{"formula": "tetragonal FrTl2TaO4", "sg": "No. 121", "xc": "MS1", "E_f [eV atom⁻¹]": -1.82}
{"formula": "monoclinic CaCuBiTe3", "sg": "No. 11", "xc": "GGA-PBEsol", "G_H [GPa]": 13.51, "modulus of elasticity (Hill average) [GPa]": 36.17, "ν_VRH": 0.339, "polycrystalline longitudinal sound velocity [km s⁻¹]": 2.899, "polycrystalline shear wave velocity [km s⁻¹]": 1.432}
{"formula": "orthorhombic Li4CuNBrCl", "sg": "No. 44", "xc": "GGA-PBEsol", "remark": "doubtful", "electron band mass [m_0]": 0.44}
{"formula": "tetragonal Rh2Cu3", "sg": "No. 139", "xc": "r²SCAN", "lattice parameter along the a axis [Å]": 2.647, "unit-cell parameter c [Å]": 17.95, "mass density [g cm⁻³]": 10.47, "average nearest-neighbor distance [Å]": 2.571, "minimum first-shell coordination distance d_min of Cu [Å]": 2.505, "longest Cu–neighbour distance in the first coordination sphere [Å]": 2.647}
{"formula": "orthorhombic BaPdAs2", "sg": "No. 63", "xc": "SevenNet-l3i5 (machine-learned potential)", "softest optical mode frequency at q = 0 (negative if unstable) [cm⁻¹]": 45.51}
{"formula": "orthorhombic YRhIn2", "sg": "No. 63", "case": "biaxially strained by -0.8% in the (100) plane", "xc": "GGA-PBEsol", "remark": "without LO-TO splitting", "highest Γ-point phonon frequency [cm⁻¹]": 185}
{"formula": "hexagonal CaZnOS", "sg": "No. 186", "case": "uniaxially strained by +1.5% along [11-20], zero transverse strain", "xc": "SCAN+rVV10", "calculated E_g (direct) [eV]": 3.264, "lab value": "unstrained CaZnOS (hexagonal, P63mc): band gap 3.7 eV"}
{"formula": "rhombohedral ZrTi3Se8", "sg": "No. 166", "xc": "DFT-LDA", "calculated band gap [eV]": 0.00}
{"formula": "Ba3CaSi8", "sg": "R32", "xc": "r²SCAN", "mass density [g cm⁻³]": 3.831, "average nearest-neighbor distance [Å]": 2.710, "lattice parameter along the a axis [Å]": 9.367, "unit-cell parameter c [Å]": 11.58, "mean bond length at the Ba site for 8-fold coordination [Å]": 3.378, "mean bond length at the Ca site for 8-fold coordination [Å]": 3.273}
{"formula": "stannite Cu2CdSnSe4", "sg": "No. 121", "case": "biaxially strained by -2.4% in the (100) plane", "xc": "HSE", "calculated band gap [eV]": 0.68, "lab value": "unstrained Cu2CdSnSe4 (stannite, I-42m): band gap 0.9 eV (298 K)"}
{"formula": "tetragonal CaMg2Cd2", "sg": "No. 139", "case": "keeping the CaMg2Zn2 lattice", "xc": "TM", "density of states within about 0.2 eV of the Fermi energy [states/eV per atom]": 0.504}
{"formula": "tetragonal Cu2NiPt", "sg": "No. 123", "xc": "DFT-LDA", "atomic volume [Å³/atom]": 11.8}
{"formula": "tetragonal SnCd4Se5", "sg": "No. 82", "xc": "DFT-LDA", "calculated band gap [eV]": 1.18}
{"formula": "rhombohedral Ti2InS", "sg": "No. 160", "xc": "HSEsol", "calculated band gap [eV]": 0.00}
{"formula": "Al2STe2", "sg": "Imm2", "xc": "r²SCAN", "remark": "doubtful: two programs disagree under PBEsol", "average nearest-neighbor distance [Å]": 2.379}
{"formula": "PtAlSn", "sg": "F-43m", "xc": "PET-OMat-S (machine-learned potential)", "G_H [GPa]": 19.64, "modulus of elasticity (Hill average) [GPa]": 55.47, "single-crystal elastic constant C11 [GPa]": 130.9, "single-crystal elastic constant C12 [GPa]": 92.25, "single-crystal elastic constant C44 [GPa]": 19.84, "ν_VRH": 0.412}
{"formula": "rhombohedral CdAlPS", "sg": "No. 160", "xc": "MACE-MPA-0+D3(BJ) (machine-learned potential)", "single-crystal elastic constant C44 [GPa]": 21.18, "ν_VRH": 0.360, "polycrystalline longitudinal sound velocity [km s⁻¹]": 5.456, "polycrystalline shear wave velocity [km s⁻¹]": 2.551, "θ_D from the mean sound velocity [K]": 303.4}
{"formula": "rhombohedral CsIrSe2", "sg": "No. 160", "xc": "GGA-PBEsol", "K_0 [GPa]": 64}
{"formula": "monoclinic BaHfSiO5", "sg": "No. 15", "xc": "HSE", "calculated E_g (direct) [eV]": 6.208}
{"formula": "tetragonal Fe3CoNi2", "sg": "No. 123", "xc": "GGA-PBEsol", "lattice parameter along the a axis [Å]": 2.477, "unit-cell parameter c [Å]": 10.55, "mass density [g cm⁻³]": 8.824, "average nearest-neighbor distance [Å]": 2.477}
{"formula": "hcp Hf", "case": "+1% biaxial strain parallel to (10-10), zero out-of-plane strain", "xc": "GGA-PBEsol", "bulk resistivity at room temperature [μΩ-cm]": 31.1, "lab value": "unstrained Hf (P63/mmc): resistivity 29.4 μΩ cm (273 K)"}
{"formula": "monoclinic BClBrI", "sg": "No. 11", "case": "at a pressure of 2 GPa", "xc": "rVV10", "remark": "without LO-TO splitting", "highest Γ-point phonon frequency [cm⁻¹]": 842}
{"formula": "rhombohedral AlF3", "xc": "r2SCAN+D3(BJ)-ATM", "average high-frequency dielectric constant": 1.941, "direction-averaged n(0)": 1.393, "refractive index difference n_e − n_o": 0.001, "lab value": "refractive index 1.385"}
{"formula": "tetragonal YAu3P", "sg": "No. 107", "xc": "DFT-LDA", "density of states within about 0.2 eV of the Fermi energy [states/eV per atom]": 0.312}
{"formula": "Na3HgF6", "sg": "R3", "case": "at 12 GPa", "xc": "GGA-PBEsol", "remark": "doubtful: the average over energy may be far from the value at the Fermi level itself, and can even change the other way", "density of states within about 0.2 eV of the Fermi energy [states/eV per atom]": 0.943}
{"formula": "Ba2Nb2O7", "sg": "C2/m", "case": "+1.5% uniaxial strain along [010]", "xc": "GW (G₀W₀@PBEsol)", "calculated E_g (direct) [eV]": 5.767}
{"formula": "Ni3Ag", "sg": "Pm-3m", "xc": "TPSS", "density of states within about 0.2 eV of the Fermi energy [states/eV per atom]": 1.160, "average v_F [10⁵ m/s]": 2.827, "spin polarization near E_F [%]": -67.13, "highest spin magnetic moment among all atomic sites [μB]": 0.528}
{"formula": "trigonal SnHfSSe3", "sg": "No. 156", "xc": "BEEF-vdW", "atomic volume [Å³/atom]": 27.6}
{"formula": "trigonal TiMo3S6Te2", "sg": "No. 156", "xc": "r2SCAN+D3(BJ)", "remark": "without LO-TO splitting", "highest Γ-point phonon frequency [cm⁻¹]": 445}
{"formula": "MgPtCuGa", "sg": "F-43m", "xc": "GGA-PBEsol", "single-crystal elastic constant C44 [GPa]": 70.98, "ν_VRH": 0.401}
{"formula": "orthorhombic SiGe", "sg": "No. 44", "case": "biaxially strained by -1.6% in the (001) plane", "xc": "TASK", "calculated band gap [eV]": 0.47, "lab value": "Si0.5Ge0.5 (alloy, amorphous): optical gap 1.43 eV (film, hydrogenated a-Si,Ge:H, about 50 at.% Ge, magnetron sputtered, Tauc plot)"}
{"formula": "Bi2O2Se", "sg": "I4/mmm", "case": "+3% shear strain between [001] and [110]", "xc": "HSE", "calculated E_g (direct) [eV]": 2.189, "energy difference ΔE with respect to the unstrained lattice [meV/atom]": 0.603, "shear component of the stress tensor [GPa]": 0.386}